Calculated properties

| Formula | Symmetry | Method | Bulk modulus [GPa] |
|---|---|---|---|
| LiPdIn2 | Fm-3m | r2SCAN+rVV10 | 87 |
| Be4BPS4 | Pmn21 | r2SCAN | 108 |
| Th3As | Pbcm | r2SCAN | 64 |
| Ca4ThB10C10 | P4/m | r2SCAN | 158 |
| Ti36SnSi17N18 | P-6m2 | r2SCAN | 190 |
| Cs2MgI4 | I4/mmm | r2SCAN+rVV10 | 16 |
| Cs2BaO2 | R-3m | r2SCAN+rVV10 | 22 |
| HfTa2Au | P4/nmm | r2SCAN | 173 |
| NbNi3 | P21/m | r2SCAN | 230 |
| LaSi | Cmcm | r2SCAN | 70 |
| Ca7CdO8 | P4/mmm | r2SCAN | 120 |
| LaScCCl2 | P21/m | r2SCAN | 26 |